Computed values

Calculations on AlN (wurtzite), Ca content 8.33% and Hf content 8.33% of cation sites ((0001) monodomain film, in-plane biaxial strain -3%, a single quasi-random Al40Ca4Hf4N48 configuration) with r²SCAN (remark: not checked against measurements) yield a piezoelectric coefficient e33 of 1.01 C m⁻², a piezoelectric coefficient e31 of -0.73 C m⁻², a piezoelectric coefficient e15 of -0.57 C m⁻² and an e31,f of -1.07 C m⁻². With r2SCAN ΔSCF, we obtain for an O atom (of a hydroxyl; neighbours In at 2.18 Å (which has 6 O), In at 2.23 Å (6 O); H at 0.992 Å; 0.99 Å from the defect) at interstitial H (charge -1; as a hydroxyl; nearest metals Zn at 2.6 Å, In at 2.6 Å, In at 2.7 Å, Ga at 3.0 Å and In at 3.4 Å) in a-InGaZnO4 cooled at a rate of 270 × 10¹² K/s (remark: a learned potential made the glass; metals trap two of the electrons, and in HSE06 such forms are almost never as stable as charge +1; without the cell's charged background, about 0.2 eV higher per unit of positive charge) a ΔBE(O 1s) relative to the O mean in the defect-free film of 0.24 eV. With transition-state theory on r2SCAN+rVV10, we obtain for (cyclopentadienyl)tris(dimethylamido)hafnium adsorbed on a full inhibitor layer of 1,2,4-triazole (bound by triazole + NH2* → C2H2N3* + NH3; 3.4 per nm²) on amorphous Si3N4, surface groups: 4.3 NH2/nm² + 4.3 NH/nm² (slab cell with a surface area of 1.16 nm²) (remark: not checked against measurements; one patch of a glass that a learned potential made; the slab has a lower form; with estimated vibrations) a log10 of the molecular desorption rate constant in s⁻¹ at 150 °C of 11.5. Calculations on a perovskite (SrTiO3)_4 cell with Nd occupying 2 of the Sr positions and 1 more left vacant (single-domain Cm phase, lowest-energy configuration sampled, clamped at its stress-free lattice, 0 K, pseudocubic axes ordered a ≤ b ≤ c) with r2SCAN+rVV10 with PBEsol's Born charges and ε∞ (remark: this method missed its lab check; a very soft mode makes the permittivity uncertain along one axis; functionals disagree over twofold along one direction; the cell is polar, so this may be a frozen ferroelectric's response; omits the quantum motion that keeps real SrTiO3 non-polar) yield an avg. static dielectric constant κ of 185, a static k-value in the a direction of 328, a total (electronic + ionic) dielectric constant along b of 106 and a static k value in the c direction of 122. Calculations on a Pt_i center in α-gallium nitride (charge 0, atom: Ga with 2 N at 1.84 to 1.86 Å and 1 Pt at 2.20 Å, 2.2 Å from the defect) with HSE06 ΔSCF on r2SCAN geometries (remark: such values missed their lab check, which had only other elements) yield a binding-energy shift of the Ga 2p photoemission peak from its position in the defect-free material of 0.57 eV. With r²SCAN, we obtain for the K_i–C_Si complex in quartz (silica) (No. 154) (charge +1, C1 symmetry, local vibrational mode: the 4th highest of 4, in a phonon gap) (remark: may depend on the cell's size and k-points) a KE(O)/KE(mode) for O at 1.36 Å from defect C (higher ratio of 2 such atoms) of 0.27, a KE(O)/KE(mode) for O at 1.43 Å from defect C (higher ratio of 2 such atoms) of 0.22, a proportion of the vibrational mode's kinetic energy carried by an O neighbour 1.43 Å away from the C of the defect (lesser share of 2 such neighbours) of 0.11, a fraction of the mode's kinetic energy localized on the defect's C atom of 0.10, a squared amplitude of the normalized mass-weighted eigenvector on a nearby Si atom (larger value of 2 such atoms) of 0.10 and a mode kinetic energy fraction on the smaller contributor of 2 nearby Si atoms of 0.09. With r2SCAN on HSE06 geometries, we obtain for Se on Si's site next to a vacancy of Si in diamond cubic Si (Fd-3m) (charge +1, spin 1/2, about Cs symmetry, nucleus: Si with 4 Si at 2.35 to 2.36 Å, 5.92 Å from the atom with the most spin, mean of 2 alike) (remark: the isotropic part lacks core polarization) an isotropic hyperfine interaction with the ²⁹Si nucleus of -12.5 MHz and an axial spin-dipolar term b of the ²⁹Si A-tensor (A∥ = a_iso + 2b) of -2.04 MHz. With HSE06 on r2SCAN geometries, we obtain for an O atom (neighbours In at 2.10 Å (which has 5 O), In at 2.12 Å (6 O), In at 2.26 Å (6 O), In at 2.28 Å (5 O); 3.62 Å from the defect) at interstitial H (charge -1; as H on metal; nearest metals Zn at 1.7 Å, In at 2.1 Å, Ga at 2.2 Å, In at 3.2 Å and In at 3.7 Å) in a-In–Ga–Zn–O with cation ratio In:Ga:Zn = 4:1:1 (remark: such values missed their lab check; a learned potential made the glass; usually not the lowest form at this charge; includes a lasting rearrangement of the glass) a ¹⁷O C_Q of 3.06 MHz and an electric-field-gradient (EFG) asymmetry η of 0.31. With RPBE, we obtain for P substituting for Co at the Σ11 (113)[1-10] symmetric tilt grain boundary in fluorite CoSi2 (solute coverage 1.07 atoms/nm²) (remark: not checked against measurements) a segregation energy at the most favourable site relative to the corresponding bulk CoSi2 site, negative if bound of -0.38 eV. Calculations on an O atom (of a hydroxyl; neighbours In at 2.15 Å (which has 5 O), In at 2.22 Å (7 O); H at 0.980 Å; 0.98 Å from the defect) at interstitial H (charge -1; as a hydroxyl; nearest metals Zn at 2.4 Å, In at 2.7 Å, In at 2.8 Å, Ga at 2.9 Å and In at 3.1 Å) in a-In–Ga–Zn–O with cation ratio In:Ga:Zn = 2:2:1 with HSE06 on r2SCAN geometries (remark: such values missed their lab check; a learned potential made the glass; metals trap two of the electrons, and in HSE06 such forms are almost never as stable as charge +1; the sign means little, as η is near 1) yield a ¹⁷O C_Q of -5.22 MHz and an electric-field-gradient (EFG) asymmetry η of 0.93. Calculations on ethanol adsorbed on amorphous WO3 with an OH density of 4.1 nm⁻², as a model of native W oxide (slab cell with a surface area of 1.46 nm²) with r2SCAN+rVV10 (remark: one patch of a glass that a learned potential made) yield a shortest O–W distance between the molecule and the surface (O in the molecule, W in the surface) of 2.21 Å, a shortest H–O distance between the molecule and the surface (H in the molecule, O in the surface) of 1.60 Å, a maximum O-H bond elongation upon adsorption of 3 % and a Bader charge of the adsorbate of 0.09 e. With r²SCAN, we obtain for Ca on Ga's site in beta-Ga2O3 (C2/m) (on the 4i site with 6 O neighbours at a mean 2.00 Å) a Bader charge on Ca for defect charge state q = -1 of 1.56 e. Calculations on a Si atom (in C6H18N3Si; bonded to 3 N, and to Si of the surface) of reacted SiH(NMe2)3 (split into C6H18N3Si (on Si) and H (on Ni)) on pristine (010) facet of Pnma NiSi (smallest lattice constant b) (0.89 nm⁻² coverage) with PBEsol ΔSCF on r2SCAN+rVV10 geometries (remark: its lab check passed, but had no case like this; the thin slab distorts; the surface is metastable, as it has a lower form; other products may be lower) yield a Si 2p3/2 BE (vs. EF, one-point calibration to experiment) of 101.40 eV and a XPS chemical shift of Si 2p3/2 from the substrate component of 1.63 eV. With PBEsol on rescaled r2SCAN geometries, we obtain for a freestanding 1.12-nm-thick (110)-oriented thin film of molybdenum (No. 229) (thickness: 5 atomic layers, top-side adsorbate: ordered N at 7.1 atoms/nm², temperature: 300 K, transport direction: [1-1-1]) (remark: not checked against measurements) a ballistic conductance per unit width G/W of 14.1 G₀/nm, an area-specific ballistic conductance G_bal/A of 0.987 ×10¹⁵ S/m², a conductance per unit cross section relative to bulk in the ballistic limit of 0.764, a (σ/τ)/(σ/τ)_bulk at equal constant τ of 0.526 and a ballistic conductance ratio G/G_clean (same crystallographic direction) of 0.694. Calculations on C2H2 on the (211) surface of iridium with rev-vdW-DF2 (remark: this method missed its lab check on binding energies) yield a harmonic ΔG_ads at 200 °C, 10 Pa of -2.13 eV, a harmonic ΔG_ads at 300 °C, 10 Pa of -1.86 eV and a harmonic ΔG_ads at 400 °C, 10 Pa of -1.60 eV. With rev-vdW-DF2, we obtain for the reaction NH3* + Cl* → NH2* + HCl* on Si-terminated ZrSi2(021) (axes c < a < b) a length of the breaking N-H bond in the transition state of 1.67 Å, a H–Cl distance in the transition state, forming bond of 1.39 Å, a magnitude of the imaginary frequency at the transition state in the rigid-slab approximation of 235 cm^-1, a net adsorbate charge at the transition state from Bader analysis of -0.78 e and a change in forward activation energy on including zero-point energy of -0.16 eV. Calculations on the reaction hfac* + O* → CF3C(O)CC(CF3)O* + OH* on Cu(111) (hfac: hexafluoroacetylacetonate) with RPBE//rev-vdW-DF2 (remark: not checked against measurements) yield a surface reaction energy ΔE, each adsorbate in its own cell of 0.05 eV. With PBE0-D3(BJ), we obtain for the gas-phase reaction CuBr2 → CuBr + Br a r(Cu-Br), leaving ligand, reactant geometry of 2.177 Å, a total Wiberg-Mayer bond index to the leaving ligand of 0.72, a relaxed force constant of the breaking bond of 220 N/m, a q_Bader(leaving ligand) in the reactant of -0.38 e and a vertical electronic dissociation energy (unrelaxed fragments) of 228 kJ mol⁻¹. Calculations on a regular Si-O bond near the interface of orthorhombic Hf0.5Zr0.5O2(100) on amorphous SiO2 (0.6 Å into the amorphous SiO2 from interface 1, total charge 0, reaction: among the atoms of Si-O + H2O, a step that breaks Hf-O, Hf-O and O-H and forms Hf-O and O-H) with r2SCAN + harmonic transition-state theory (remark: one path at one site in one model; a more direct path may be much lower; only H's modes are counted, with one too many at the saddle; no tunnelling; not checked against measurements) yield a hydrogen-to-deuterium isotope effect on the forward reaction rate at 125 °C of 2.3, a hydrogen-to-deuterium isotope effect on the forward reaction rate at 400 °C of 1.5, a deuterium kinetic isotope effect (kH/kD) for the backward reaction at 125 °C of 1.8 and a deuterium kinetic isotope effect (kH/kD) for the backward reaction at 400 °C of 1.3. With r2SCAN+rVV10, we obtain for single Ir atom on free-standing monolayer 1H-MoSe2 with one Se of the top layer substituted by O (remark: this method missed its lab check) a −ΔE_ads at the most stable site, relative to the free atom of 3.49 eV, a relative energy of the permeation transition state (reference: isolated atom) of -1.89 eV, a lowest-energy-site energy with respect to bulk iridium of 4.10 eV, a transition-state energy for passing through the sheet, relative to bulk Ir of 5.69 eV, a most favourable site energy, adatom on the perfect sheet taken as zero of -0.59 eV and a ΔETS for passing through the sheet (ref. adatom on pristine sheet) of 1.01 eV. Calculations on the reaction [SnF(OH)3(H2O)2] + HF ⇌ [SnF2(OH)2(H2O)2] + H2O in aqueous solution with ωB97M-V/SMD//B3LYP-D4 with 12 explicit outer waters (remark: not checked against measurements, and ωB97M-V/SMD's mean absolute error on binding constants is 1.8 log units) yield a log10(Keq) at T = 25 °C of 6.8 and a ΔG° of reaction at 25 °C of -38.5 kJ mol⁻¹. Calculations on the breaking of the Si-N bond by HF2⁻(aq) in SiN_x modeled as the cluster Si(NH2)2F-NHSiH3 (6 additional explicit water molecules, 1 M etchant, associative mechanism) with PBE0-D3(BJ)/SMD//B3LYP-D4 (remark: this method missed its lab check; in ωB97M-V/SMD it lies below a neighboring minimum, so is no barrier from that side) yield a Gibbs free energy change from the isolated reactants to the second transition state (involving 2 H transfers) at 25 °C of 3.8 kJ mol⁻¹. Calculations on ruthenium (40-41) (No. 194) (non-reconstructed, misoriented from (10-10), terraces capped by a narrowly spaced plane pair, second most energetically favorable edge termination at the PBEsol level, its lowest-coordination site being Ru with 6 nearest neighbors) with r2SCAN+rVV10 on rescaled PBEsol geometries (remark: not checked against measurements; run without spin, though a magnetic state lies lower) yield an electron work function of 4.60 eV. In experiments on Ru (hexagonal close packed, P63/mmc), the work function is 4.71 eV. With HSE06 on r2SCAN geometries, we obtain for an O atom (bonded to 4 In; 3.49 Å from the defect) at an O vacancy holding two H (charge 0; as two H on metals; the missing O was bonded to 2 In and 1 Zn; nearest metals In at 2.1 Å, In at 2.1 Å, Zn at 2.2 Å, In at 3.2 Å and Zn at 3.2 Å) in a-In–Ga–Zn–O with cation ratio In:Ga:Zn = 5:1:3 (remark: such values missed their lab check; a learned potential made the glass) a ¹⁷O C_Q of -2.72 MHz. With r2SCAN + SOC, we obtain for hexagonal rhenium diboride (No. 194) (DFT-r2SCAN optimised crystal structure) an a-axis ρ₀λ figure of merit in the constant-mean-free-path approximation of 17.8 ×10⁻¹⁶ Ω m², a product of bulk resistivity and electron mean free path for current along c, with constant mean free path of 6.33 ×10⁻¹⁶ Ω m² and a resistivity-mean free path product ρλ in the constant-λ approximation (from the orientationally averaged conductivity) of 11.1 ×10⁻¹⁶ Ω m². With r2SCAN-D4//ωB97X-D3(BJ), we obtain for the gas-phase dissociation AlMe2(OMe) → AlMe2 + OCH3 (remark: not checked against measurements) a bond dissociation energy at 0 K of 4.71 eV. Calculations on a top Zn atom (originally bonded to 3 O) carrying 1 HCOO (the surface has 1 H on its O atoms) on pristine wurtzite ZnO(10-10) (A = 1.34 nm² per surface cell) with r2SCAN+rVV10 yield a Bader partial charge on the zinc atom of 1.33 e, a total Bader charge of the ligands of -0.70 e, a Zn atom outward displacement of 0.34 Å, a shortest zinc–surface bond length of 1.92 Å and a Nb(Zn–surface), remaining of 3. With ωB97M-V//r2SCAN+rVV10, we obtain for AlHMe2 adsorbed on hydroxylated monoclinic ZrO2(-111), with 4.5 bridging OH per nm² (intact molecule, surface coverage 0.75 nm^-2) (remark: not checked against measurements; counts from the monomer, though the vapour can be largely dimers; a bond of the surface opens) an electronic adsorption energy ΔE_ads, exothermic negative of -2.67 eV. With PBE0-D3(BJ)/SMD//B3LYP-D4, we obtain for the aqueous reaction SiHF2(GeH3) + H2O2 → H2O + SiF2(OH)(GeH3) (undissociated molecules at 1 mol/L in pure water, no explicit solvent) (remark: checked against only a few measurements) a ΔrG(25 °C) of -445.5 kJ mol⁻¹. With r²SCAN, we obtain for polar orthorhombic (Pca21) Hf0.5Zr0.5O2 with La on 6.25% of the cation sites and compensating vacancies on 1.56% of the O sites ((111) film at +2% biaxial strain, one quasi-random Hf15Zr15La2O63 cell, single domain, axis 1 the long one and 3 along the polarization as counted from fluorite) (remark: not checked against measurements) a stiffness tensor element c44 of 75 GPa, a stiffness tensor element c55 of 49 GPa and a stiffness tensor element c66 of 88 GPa. With HSE06, we obtain for V_Ge in free-standing phosphorene-like (puckered) monolayer GeS (remark: the defect holds the carrier little better than the perfect sheet does; an unsure charge correction; such values missed their lab check) a transition level ε(+/2+) measured from the VBM of -0.61 eV, a transition level ε(+/2+) measured down from the CBM of 3.07 eV and a (+2/+1) charge transition level relative to the vacuum level of -6.20 eV. With RPBE + dilute-defect thermodynamics, we obtain for a Pd_i center in palladium monosilicide (No. 62) (remark: not checked against measurements) an effective defect formation energy in the stoichiometric compound at low temperature of 1.99 eV.